monoclinic silicon diselenide (P2_1/c) | HSE06+D3 | formation energy from the elements -0.5 eV per atom; vs measured: SiSe2 (phase not stated): formation enthalpy -0.6136 eV/atom (single crystal, 298.15 K, fluorine combustion calorimetry)
cubic LiTiIrAl(110) surface (F-43m) | r²SCAN | surface energy 1.9 J/m²